First-principles data

* B2 IrAl in Pm-3m, cubic, P = 12 GPa: revTPSS volume 12.8 Å³ per atom
* Cu1 Pt2 Zn1 in I4/mmm, tetragonal: PBEsol elastic Debye temperature 293.2 K
* Cd2 Hg1 S1 Te4 Zn2 in P1, triclinic: r2SCAN energy of formation -0.52 eV per atom
* Hf1 Ta1 in Pm-3m, cubic, -2.25% (001) biaxial strain: LDA (VWN) calculated band gap 0.00 eV